B3LYP-D4/C-PCM with no outer waters predicts that [ZnF4]2- in aqueous media (tetrahedral, spin multiplicity 1) has a d(Zn–F) of 1.938 Å.